Simulation summary

the gas-phase dissociation iPrOH → CH3CH(CH2)OH + H, parent molecule: isopropanol by B2GP-PLYP-D3(BJ)//ωB97X-D3(BJ) (remark: not checked against measurements) => D_0 4.25 eV